{"compound": "ordered AgCl₀.₅Br₀.₅ (110) surface", "space_group": "I-42d", "system": "4.2 Å film", "method": "r²SCAN", "surface energy γ [J m-2]": 0.14}
{"compound": "CaPb2SnTeS3", "space_group": "Pm", "method": "r²SCAN", "ΔEf [eV per atom]": -0.96}
{"compound": "Mg₄La₃Sc", "space_group": "P4/mmm", "system": "neutral La-on-Mg antisite (9-fold site), 32-atom cell, from the pure elements", "method": "AM05", "remark": "doubtful: it includes the strain energy of another functional's geometry", "ΔEf [eV]": 0.54}
{"compound": "Fr₂MgS₂", "space_group": "Ibam", "system": "neutral vacancy on the Fr sublattice, 30-atom cell", "method": "r²SCAN", "average nearest-neighbor outward relaxation at the defect site [Å]": -0.050, "largest displacement of a host atom [Å]": 0.420}